DFT results

| Compound | Symmetry | Case | Theory | Remark | Result |
|---|---|---|---|---|---|
| TiSi$_2$ (titanium silicide) | #153 | Ag$_{Ti}$, 1 in 9 | HSE06 hybrid DFT | - | density of states within about 0.4 eV of the Fermi level 0.280 states/eV per atom |
| Hf$_2$Zr$_3$Sb$_3$ (hafnium zirconium antimonide) | #193 | Sb$_{i}^{0}$, 32-atom cell | HSE06 hybrid DFT | - | density of states within about 0.4 eV of the Fermi level 0.561 states/eV per atom |
| Cs4TeSe5 | Cm | - | PET-OMAD-S+D3(BJ) (machine-learned potential) | - | transverse speed of sound in a polycrystal 1.512 km/s; elastic Debye temperature 155.6 K |
| ε-Ti$_2$N | - | (110) slab, 10.4 Å film | DFT (PBEsol) | - | work function 3.61 eV |
| Y$_9$In$_3$N$_2$ (yttrium indium nitride) | #164 | Fe$_{In}$ (site 2 of 2), 1 in 6 | r2SCAN meta-GGA | - | substitution energy 2.47 eV |
| Y2OS2 | P21/c | - | DFT (PBEsol) | - | formation energy -2.73 eV per atom |
| intermetallic Mg$_3$LaY$_2$Ir$_3$ | #38 | - | HSE06 hybrid DFT | - | calculated band gap 0.00 eV |
| Cr$_3$GaHfSe$_8$ (chromium gallium hafnium selenide) | #160 | v$_{Cr}^{0}$, 26-atom cell, from the pure elements | PET-OMat-S (machine-learned potential) | - | formation energy 2.74 eV |
| intermetallic CoCuSn$_6$ | #148 | (10$\bar{1}$0) slab, 7.0 Å film | DFT (PBEsol) | - | surface energy 0.38 J/m² |
| CaLaS$_2$ (calcium lanthanum sulfide) | #123 | (110) slab, 8.6 Å film | HSE06 hybrid DFT | doubtful | density of states within about 0.2 eV of the Fermi level 0.276 states/eV per atom |
| YCo2Ge2 | P4/nmm | - | MACE-MPA-0 (machine-learned potential) | - | shear modulus (Hill average) 46.34 GPa; Young's modulus (Hill average) 124.0 GPa; elastic constant C11 191.9 GPa; elastic constant C12 79.48 GPa; elastic constant C13 109.5 GPa; elastic constant C33 166.4 GPa |
| intermetallic AgCuNiSn | #40 | - | SevenNet-l3i5 (machine-learned potential) | without LO-TO splitting | highest zone-center phonon frequency 218 cm⁻¹ |